Calculated properties

| formula | case | method | remark | wave number (harmonic) [cm^-1] |
|---|---|---|---|---|
| hydroxylated (101) face of α-cristobalite SiO2 with 4.9 OH nm⁻² present as single silanols | loss peak (mostly the O-H stretch of hydrogen-bonded OH bonded to Si; the higher in wavenumber of 2 such) in the infrared difference spectrum (after less before, reacting groups only, field normal to the surface, 20 cm-1 line width) of the step Hf-O-H* + GaMe3 → Hf-O-GaMe2* + CH4 (earlier: HfCl4 binds at O-H and loses Cl as HCl, then H2O replaces the grafted group's Cl with OH, releasing HCl (three times)), slab model with a cell area of 1.6 nm² | r2SCAN+rVV10 | such values missed their lab check in r2SCAN+rVV10; the product may have lower forms | 3359 |